DFT results

When an O atom (bonded to 1 In and 3 Zn; 3.25 Å from the defect) at an O vacancy holding one H (charge +1; as H on metal; the missing O was bonded to 4 Zn; nearest metals Zn at 1.9 Å, Zn at 2.1 Å, Zn at 2.4 Å, Zn at 2.8 Å and Zn at 2.9 Å) in amorphous indium gallium zinc oxide with an atomic ratio of In:Ga:Zn = 1:1:4 is calculated with r²SCAN (remark: such values missed their lab check; a learned potential made the glass), the ¹⁷O quadrupolar coupling constant C_Q is -1.95 MHz and the quadrupolar asymmetry is 0.85. When an O atom (bonded to 3 Ga; 2.44 Å from the defect) at an O vacancy holding two H (charge +2; as one H on metal and a hydroxyl; the missing O was bonded to 4 Ga; nearest metals Ga at 1.8 Å, Ga at 2.0 Å, Ga at 2.2 Å, Ga at 2.2 Å and Ga at 3.3 Å) in amorphous In-Ga oxide (In:Ga = 1:2) is calculated with LAK on r2SCAN geometries (remark: such values missed their lab check; a learned potential made the glass), the ¹⁷O quadrupolar coupling constant C_Q is 5.05 MHz.